First-principles data

| Crystal | Case | Method | Interatomic distance from zinc to the chlorine atom of the leaving ligand in the reactant [angstrom] | Total Mayer-Wiberg bond order to the leaving ligand | Relaxed force constant of the breaking bond [N/m] | q_Bader(LG), reactant (LG = leaving group) [e] | De to unrelaxed fragments [kJ/mol] |
|---|---|---|---|---|---|---|---|
| gas-phase reaction ZnCl(Me-amd) → Zn(Me-amd) + Cl | Me-amd: N,N'-dimethylacetamidinato | PBE0-D3(BJ) | 2.107 | 0.46 | 230 | -0.62 | 459 |
| the gas-phase reaction ZnCl(NEtMe) → Zn(NEtMe) + Cl | - | PBE0-D3(BJ) | 2.075 | 0.49 | 259 | -0.59 | 456 |
| gas-phase reaction ZnMeCl → ZnMe + Cl | - | PBE0-D3(BJ) | 2.090 | 0.42 | 245 | -0.61 | 462 |